{"formula": "monoclinic HfO2", "sg": "#14", "case": "sodium dopant on a hafnium site (Na_{Hf}), q = -3, point group C1", "xc": "r2SCAN", "⟨d(Na–O)⟩ over 3 O neighbors of the defect Na [Å]": 2.218, "net integrated spin magnetization [μ_B]": 0}